First-principles data

Calculations on the gas-phase dissociation RhH(OAc)2⁺ → RhH(OAc) + OAc⁺ (rearranged) with ωB97M-V//ωB97X-D3(BJ) (remark: not checked against measurements) yield a dissociation energy at 0 K of 2.75 eV.
With ωB97M-V//ωB97X-D3(BJ), we obtain for the gas-phase dissociation Te(OMe)⁻ → Te⁻ + OCH3 (remark: not checked against measurements) a dissociation energy at 0 K of 2.03 eV.
Calculations on the reaction CF3CH2CH3⁺(g) → CH3CH2CF2(g) + F⁺(g) (parent molecule: 1,1,1-trifluoropropane) with ωB97M-V//ωB97X-D3(BJ) (remark: not checked against measurements) yield a dissociation energy at 0 K of 11.41 eV.
Calculations on the reaction SnCl2(NH2)⁺(g) → SnCl(NH2)⁺(g) + Cl(g) with ωB97M-V//ωB97X-D3(BJ) (remark: not checked against measurements) yield a dissociation energy at 0 K of 2.97 eV.